{"formula": "(101) surface of α-cristobalite SiO2 with an areal chlorine density of 4.9 nm⁻²", "case": "reaction Mo(CO)6 → Mo(CO)5* + CO, 1.63 nm² supercell", "xc": "ωB97M-V//r²SCAN+rVV10", "remark": "not checked against measurements", "reaction energy to the adsorbed products, relative to the separated reactants [eV]": 0.59, "ΔEr for non-interacting reactants going to non-interacting products [eV]": 0.78, "desorption energy of the gaseous by-product [eV]": 0.19}
{"formula": "dissociation of adsorbed CH2CO into adsorbed CH2C and O on Ir(211)", "xc": "optB88-vdW//rev-vdW-DF2", "remark": "not checked against measurements", "reaction energy relative to isolated adsorbed species, without coadsorbate interactions [eV]": -0.45}
{"formula": "the reaction RuCl(CO)* → Ru(CO)* + Cl* on Al-terminated RuAl(100)", "xc": "r²SCAN+rVV10//rev-vdW-DF2", "remark": "this method puts whole depositions too far uphill", "reaction energy relative to isolated adsorbed species, without coadsorbate interactions [eV]": 0.09}
{"formula": "the reaction C2H4* → 2 CH2* on Si-terminated Mo3Si(110)", "xc": "r²SCAN+rVV10//rev-vdW-DF2", "remark": "not checked against measurements", "reaction energy relative to isolated adsorbed species, without coadsorbate interactions [eV]": 0.22}
{"formula": "pristine W(110)", "case": "reaction WCl5 → WCl4* + Cl* at a full inhibitor layer of aniline (bound by aniline → C6H6N* + ½ H2; 2.0 per nm²), 1.48 nm² supercell", "xc": "r²SCAN+rVV10", "remark": "not checked against measurements; the inhibitors move aside, over an unknown barrier", "reaction energy to the adsorbed products, relative to the separated reactants [eV]": -4.92}
{"formula": "pristine Ru(0001)", "case": "reaction BuCHCH2 → C6H11* + H* (by C-H scission; BuCHCH2 = 1-hexene), 1.01 nm² supercell", "xc": "rev-vdW-DF2//r²SCAN+rVV10", "remark": "not checked against measurements", "reaction energy to the adsorbed products, relative to the separated reactants [eV]": -2.10}
{"formula": "reaction NH2* + NH* → NH3* + N* on Hf/N-terminated HfN(100)", "xc": "rev-vdW-DF2", "remark": "not checked against measurements; the program warned about an electronic state", "reaction energy relative to isolated adsorbed species, without coadsorbate interactions [eV]": 1.40}
{"formula": "reaction Al(N(CH3)2)(Cp)* → Al(Cp)* + N(CH3)2* on Al-terminated θ-CuAl2(001)", "xc": "r²SCAN+rVV10//rev-vdW-DF2", "remark": "this method puts whole depositions too far uphill", "reaction energy relative to isolated adsorbed species, without coadsorbate interactions [eV]": 0.36}
{"formula": "CH3C(CH)CH* → CH3CCH* + CH* on Mo(321)", "xc": "optB88-vdW//rev-vdW-DF2", "remark": "not checked against measurements", "reaction energy relative to isolated adsorbed species, without coadsorbate interactions [eV]": -0.45}
{"formula": "dissociation of MoCl5* into MoCl4* and Cl* on Si-terminated hexagonal MoSi2(10-11)", "xc": "rev-vdW-DF2", "remark": "this method puts whole depositions too far uphill; the surface itself rearranges", "reaction energy relative to isolated adsorbed species, without coadsorbate interactions [eV]": -0.60}
{"formula": "otherwise H-passivated Si(001)-2×1 surface", "case": "reaction Si2H5* + H* → SiH2* + SiH4(g) (elimination from an adsorbed fragment; the group's SiH3 leaves with the other site's H) at neighbouring atoms of two dimers in one row (Ge-Si2H5 and Ge-H), 2.36 nm² surface cell", "xc": "rev-vdW-DF2//r²SCAN+rVV10", "remark": "not checked against measurements", "net reaction energy to the desorbed, separated products [eV]": 0.93, "reaction energy to the adsorbed products, before desorption [eV]": 0.70, "desorption energy of the gaseous product [eV]": 0.23}
{"formula": "the reaction SiF2N(CH3)2* → SiFN(CH3)2* + F* on Si-terminated TaSi2(10-12)", "xc": "rev-vdW-DF2", "remark": "not checked against measurements", "reaction energy relative to isolated adsorbed species, without coadsorbate interactions [eV]": 0.55}